Simulation summary

| formula | space group | functional | result |
|---|---|---|---|
| Ag1 Zn2 | Fd-3m, No. 227 | r²SCAN | CIE L* 86; colour parameter a* 0.00; b* (CIELAB color) 0.00; colour coordinate C* (CIELAB) 1 |
| Nd1 P2 S7 Tl1 | P2<sub>1</sub>/c, No. 14 | r2SCAN+rVV10 | mean Bader charge on thallium atoms 0.70 e; mean Bader charge on neodymium atoms 1.98 e; mean Bader charge on phosphorus atoms 1.63 e; mean Bader charge on sulfur atoms -0.85 e |
| HgC<sub>4</sub>N<sub>3</sub>H<sub>5</sub>Cl<sub>2</sub> | P2<sub>1</sub>/m, No. 11 | r2SCAN+rVV10 | B<sub>0</sub> 17 GPa |
| Ca2 Cu2 Si3 | Cmcm, No. 63 | r²SCAN | C<sub>abs</sub>/V of a small sphere in water (400–700 nm) 12 μm²/μm³; C<sub>abs</sub>/V of a small sphere in water (700–1350 nm) 9.3 μm²/μm³ |